First-principles data

Calculations on beryllium-doped GaAs with a dopant concentration of 10^18.2 cm⁻³, grown at 600 °C and anion share 0.5 with VASP (PBEsol with hybrid band edges) yield a log10 hole carrier concentration (cm-3) of 18.20, an acceptor transition level relative to the VBM of 0.0202 eV, a base-10 logarithm of the compensating charge per cubic centimeter of 13.13 and a solute supersaturation Δμ of -0.476 eV.